compound  symmetry  functional  result
SnGeSi$_{4}$  P$\bar{3}$m1, no. 164  PBEsol  density of states within about 0.4 eV of the Fermi level 0.147 states/eV per atom
La$_{2}$Zn$_{7}$Ag  Amm2, no. 38  r²SCAN  computed band gap 0.00 eV